Calculated properties

PBEsol gives monoclinic Cd4 Cs2 K1 Rb1 Sb4 (space group #12) an energy of mixing ΔE_mix (reference states: CsKCd₂Sb₂ and CsRbCd₂Sb₂, both in space group P-3m1) of 1.378 meV atom⁻¹. PBEsol gives orthorhombic Al1 As3 Sc4 Se3 (space group #25) an electron effective mass m* of 1.49 mₑ. HSEsol+SOC gives the (11-20) surface of MoRuGe (space group P-6m2) (4.2 Å film) a DOS within ~0.2 eV of EF of 0.476 states/eV per atom. HSE06 gives the tetragonal Be1 Os1 Si1(1 0 0) surface (space group #107) (slab thickness = 8.9 Å) a calculated band gap of 0.00 eV. HSE06 predicts that tetragonal Al1 Co1 Mn1 (space group #129) (remark: doubtful: the cell isn't fully relaxed) has a calculated band gap of 0.00 eV. r2SCAN gives In3GaP2As2 (space group Fmm2) a lattice constant a of 8.321 Å, a b lattice parameter of 8.355 Å and a lattice constant c of 11.77 Å. LDA gives a neutral germanium interstitial (Geᵢ) in rhombohedral Ge2 Sc2 Te5 (space group #160) (supercell size: 36 atoms) a DOS within ~0.4 eV of EF of 0.245 states/eV per atom. HISS+SOC gives an atomically thin sheet of orthorhombic Bi1 N1 O4 (space group #39) (2-layer) a calculated band gap of 4.27 eV.